{"formula": "Ru(0001) (clean surface)", "case": "reaction RuCp2 → C10H9Ru* + H* (by C-H scission; RuCp2 = bis(cyclopentadienyl)ruthenium) at a full inhibitor layer of aniline (bound by aniline → C6H6N* + ½ H2; 1.9 per nm²), less one molecule per cell,, 1.57 nm² slab cell, gas phase at 10 Pa", "xc": "transition-state theory on optB88-vdW//r2SCAN+rVV10", "remark": "not checked against measurements; with estimated vibrations", "Arrhenius activation energy of the reaction from the adsorbed state at 250 °C [eV]": 0.81, "log10[k(250 °C)/s⁻¹] for the adsorbed precursor state reacting": 5.3, "log10(k_rev/s⁻¹) at 250 °C": 8.0, "log10 of the reaction probability at 250 °C": 0.0}
{"formula": "nickel monoaluminide", "sg": "Pm-3m", "case": "Ar bound to the Al vacancy, 8 Ni and 6 Al around Ar, counting the energy to form the vacancy, Ar dissolved from its own gas, removed Al placed in a pure Al reservoir", "xc": "PBEsol on rescaled r2SCAN geometries", "remark": "not checked against measurements", "dissolution energy neglecting zero-point vibrations [eV]": 7.88, "heat of solution with the ZPE correction calculated in r2SCAN [eV]": 7.91}
{"formula": "electron-induced dipolar dissociation (DD) of an isolated LiF molecule into Li⁺ and F⁻", "xc": "CCSD(T)//ωB97X-D3(BJ)", "remark": "not checked against measurements", "thermodynamic threshold energy at 0 K [eV]": 7.94}
{"formula": "the reaction Rh(CH2CHCHCH2)(Cp)* + O* → Rh(cyclo[CCHCHCHCH])(CH2CHCHCH2)* + OH* on Rh(211)", "xc": "RPBE//rev-vdW-DF2", "remark": "this method puts whole depositions too far uphill", "reaction energy for separately adsorbed reactants and products [eV]": -1.16}
{"formula": "(001)-oriented SrVO3/P4mm-PbTiO3/SrVO3 heterostructure with VO2-terminated electrodes under short-circuit boundary conditions", "case": "abrupt interfaces, cubic-phase perovskite SrVO3 strained to match a single-domain, PbO-terminated film of 17 cation planes", "xc": "PBEsol on r2SCAN+rVV10 geometries", "remark": "the same calculation in HSE06 missed its lab check; carriers spilled into the film in r2SCAN+rVV10, so barriers and fields reflect a pinned band edge, not the interface", "electron barrier Φ_e at the interface with negative bound polarization charge [eV]": 0.56, "Φ_n (P pointing toward the interface) [eV]": -0.41, "Φ_p (P pointing away from the interface) [eV]": 1.08, "φ_Bp at the interface where P points from the film into the electrode [eV]": 2.05}
{"formula": "amorphous SiO2 with 4.1 OH per nm²", "case": "reaction [C2H3O2]* + MoF6 → F* + [C2H3O2]MoF5 at a full inhibitor layer of acetic acid (bound by AcOH + OH* → C2H3O2* + H2O; 3.4 per nm²), 1.45 nm² cell", "xc": "rev-vdW-DF2//r2SCAN+rVV10", "remark": "not checked against measurements; one patch of a glass that a learned potential made; the separated products may be too high; the slab has a lower form", "reaction energy from the separated reactants to the separated products [eV]": -0.12}
{"formula": "SiIOCH(CH3)2(ads) → CH3CH(CH3)O(ads) + SiI(ads) on C54-phase TiSi2(111) with Si termination", "xc": "optB88-vdW//rev-vdW-DF2", "remark": "not checked against measurements", "reaction energy for separately adsorbed reactants and products [eV]": 0.27}
{"formula": "bare Cu(111) slab", "case": "O atom (bonded to H and S) of intact adsorbed MeSO3H, surface coverage 1.14 nm⁻²", "xc": "RPBE ΔSCF on r2SCAN+rVV10 geometries", "remark": "its lab check passed, but had no case like this", "binding energy of the O 1s photoemission line (zero at the Fermi level, calibrated using one measured line) [eV]": 533.16}
{"formula": "LiRuSn4", "sg": "I4/mcm", "case": "r2SCAN structure", "xc": "r2SCAN + Boltzmann transport with a constant relaxation time", "remark": "this method missed its lab check on Hall coefficients for a constant mean free path; so anisotropic that a polycrystal's value can lie far from the mean", "ordinary R_H at 295 K (H ∥ a, low-field limit, negative if electron-like) [×10⁻¹⁰ m³/C]": 5.37, "ordinary weak-field Hall coefficient at 295 K with the field along the c axis (negative for electron-like carriers) [×10⁻¹⁰ m³/C]": 14.1, "ordinary ⟨R_H⟩ (295 K, B → 0, orientation average) [×10⁻¹⁰ m³/C]": 8.27}
{"formula": "Pca2₁ ZrO2 with Mg on 3.12% and Ta on 6.25% of the cation sites", "case": "no applied stress, one SQS realization with cell contents Zr29Ta2MgO64", "xc": "hybrid DFT (HSE06)", "remark": "not checked against measurements", "VRH bulk modulus [GPa]": 199, "isotropic aggregate shear modulus, (G_V + G_R)/2 [GPa]": 106}
{"formula": "Si", "sg": "Fd-3m", "case": "in shear on (111) along [11-2], other stresses relaxed", "xc": "RPBE", "true (Cauchy) shear stress when sheared by 1.4% [GPa]": 0.75, "true (Cauchy) shear stress when sheared by 3.5% [GPa]": 1.84, "true (Cauchy) shear stress when sheared by 7% [GPa]": 3.50, "true (Cauchy) shear stress when sheared by 10.5% [GPa]": 4.89, "true (Cauchy) shear stress when sheared by 14% [GPa]": 5.96, "true (Cauchy) shear stress when sheared by 17.5% [GPa]": 6.70}
{"formula": "Y in place of Hf paired with a vacancy of O at the 180° domain wall on (100) in polar orthorhombic (Pca21) HfO2", "case": "with the tetragonal pattern kept and the polar layers in register, charge +1, defect at (0, 0, 0) and (0.25, -0.25, -0.25) of the non-polar parent's cell, 3-fold O site, one defect per 51 Å² of wall", "xc": "r2SCAN+rVV10", "remark": "not checked against measurements; the wall slides freely from some places; the fixed cell favours places midway through a step; the wall is held partway through a step, so it depends on the defects' spacing; uncorrected for its images' field, which can attract the wall", "defect-to-DW binding energy (positive means attraction) [eV]": 0.500}
{"formula": "tungsten silicide", "sg": "I4/mmm", "case": "C11b-type, stress-relaxed (110)[1-11] shear, constant hydrostatic P = 8 GPa, stress and strain referenced to the unsheared crystal at P", "xc": "DFT (r2SCAN)", "true (Cauchy) shear stress when sheared by 1.4% [GPa]": 3.10, "true (Cauchy) shear stress when sheared by 3.5% [GPa]": 7.67, "true (Cauchy) shear stress when sheared by 7% [GPa]": 14.9, "true (Cauchy) shear stress when sheared by 10.5% [GPa]": 21.3, "true (Cauchy) shear stress when sheared by 14% [GPa]": 26.4, "true (Cauchy) shear stress when sheared by 17.5% [GPa]": 30.4}
{"formula": "dissociation of adsorbed Cp into adsorbed cyclo[CCHCHCHCH] and an adsorbed H atom on the Si-terminated NbSi2(10-12) surface", "xc": "RPBE//rev-vdW-DF2", "remark": "not checked against measurements; the surface itself rearranges", "reaction energy for separately adsorbed reactants and products [eV]": -0.25}
{"formula": "Pca2₁ Hf0.5Zr0.5O2 with 6.25% Si on the cation sites", "case": "(001)-oriented film at -3% epitaxial strain, biaxial, one Hf15Zr15Si2O64 special quasirandom structure, uniform switching through the t-phase", "xc": "HSE06 on r2SCAN+rVV10 geometries", "calculated VBM–CBM gap (at the transition state) [eV]": 5.91}
{"formula": "amorphous In-Ga-Zn oxide (In:Ga:Zn = 1:3:2)", "case": "O atom (bonded to 1 In and 2 Ga; 3.79 Å from the defect) at an O vacancy holding one H (charge -1; as H on metal; the missing O was bonded to 3 Ga; nearest metals Ga at 1.6 Å, Ga at 1.8 Å, Ga at 2.1 Å, Ga at 3.4 Å and Ga at 3.6 Å)", "xc": "LAK on r2SCAN geometries", "remark": "such values missed their lab check; a learned potential made the glass; metals trap two of the electrons, and in HSE06 such forms are almost never as stable as charge +1", "¹⁷O QCC (C_Q) [MHz]": -3.37}
{"formula": "gaseous PF2⁻", "case": "singlet, anion of: phosphorus difluoride", "xc": "ωB97X-D3(BJ)", "Hirshfeld charge on P [e]": -0.46, "Hirshfeld net atomic charge on each fluorine [e]": -0.27}
{"formula": "hydroxylated tetragonal SrTiO3(001), SrO-ended, with 3.3 OH that bridge two Sr and 3.3 lattice OH per nm²", "case": "band of the bend of OH bonded to two Sr (mixed with the skeletal bend at OH bonded to two Sr and Ti; 5 modes per cell), cell covering 1.2 square nanometres", "xc": "r2SCAN+rVV10", "remark": "the real surface's full reconstruction is left out", "proportion of the band due to the named motion [%]": 78}
{"formula": "Al atom dissolved interstitially in amorphous CaMgSi2O6", "case": "charge state 0, averaged over cells", "xc": "HSE06 on r2SCAN geometries", "remark": "not checked against measurements; a learned potential made the glass; charge or spin leaves the guest in some cells; a lower path may be missing", "energy barrier to migrate 10 Å from the most stable site [eV]": 3.77}
{"formula": "hydroxylated (0001) surface of wurtzite ZnO, bearing 5.6 bridging OH per nm², after uptake of 7.4 HCl per nm²", "case": "removal of one surface atom as H2O(g), simulation cell with a 1.08 nm² cross-section parallel to the surface", "xc": "RPBE//r2SCAN+rVV10", "remark": "not checked against measurements; a rebuilt layer, which a real surface needn't reach; an upper bound; the polar slab has an unscreened field", "removal energy of the most easily removed site found, with surface species providing any ligands [eV]": 0.37}
{"formula": "wurtzite GaN co-doped with Ca (16.7% of cation sites) and Ge (16.7% of cation sites)", "case": "no applied stress, one SQS realization with cell contents Ga32Ca8Ge8N48", "xc": "DFT-PBEsol", "remark": "not checked against measurements", "longitudinal acoustic velocity along c (open circuit) [km/s]": 7.10}
{"formula": "bixbyite indium sesquioxide", "case": "pair made of aluminum on the indium site and silicon on the indium site, charge +1, on the In site with 6 O at 2.18 Å and the In site with 6 O at 2.13 to 2.23 Å, atom: O with 1 Si at 1.69 Å and 2 In at 2.36 to 2.47 Å, 1.7 Å from the defect", "xc": "PBEsol ΔSCF on r2SCAN geometries", "remark": "such values missed their lab check", "O 1s core-level shift (CLS) referenced to the ideal bulk crystal [eV]": 0.67}
{"formula": "W(110) (clean surface)", "case": "(cyclopentadienyl)tris(dimethylamido)hafnium adsorbed on a full inhibitor layer of octylphosphonic acid (bound by OctPO3H2 → PC8H18O3* + ½ H2; 5.4 per nm²), 1.48 nm² slab cell, gas phase at 10 Pa", "xc": "transition-state theory on rev-vdW-DF2//r2SCAN+rVV10", "remark": "not checked against measurements; with estimated vibrations", "log10 of the fractional coverage of physisorbed or chemisorbed intact molecules in equilibrium with the gas at 250 °C, not counting reactions": -11.0}
{"formula": "SiHCl3/Ti5Si3(0001) with mixed Si/Ti termination", "xc": "r2SCAN+rVV10//rev-vdW-DF2", "remark": "the same calculation in rev-vdW-DF2 missed its lab check; run without spin, with rev-vdW-DF2's change with spin added; the program warned about an electronic state", "adsorption energy E_ads (negative = bound) [eV]": -2.68, "formation energy referenced to gas-phase HCl, SiH4 and H2 [eV]": -5.22}